Within r²SCAN+U fit to orders, mean field, Fe2O3 (P42/m) (transition: Néel) is found to have a MFA antiferromagnetic transition temperature T_N by energy-mapping analysis of 979 K.
tetragonal Mn4NBr5 (#88) (transition: Néel) was studied in r²SCAN+U+rVV10 fit to orders, where its MFA antiferromagnetic transition temperature T_N by energy-mapping analysis equals 296 K, its Curie–Weiss temperature Θ_CW from exchange parameters fitted to magnetic orderings equals -733 K and its magnon band width W_mag (fit to spin configurations) equals 37 meV.